Simulation summary

MACE-MPA-0 (machine-learned potential) run on InGa5N6 [#6], neutral N vacancy (site 5 of 6), 24-atom host supercell, chemical potentials taken from the elemental phases finished: formation energy = 1.8 eV
r2SCAN+D3(BJ) run on K2PO3F [#62], neutral K vacancy (7-fold site), 28-atom host supercell, chemical potentials taken from the elemental phases (remark: doubtful: it includes the strain energy of another functional's geometry) finished: formation energy = 5.8 eV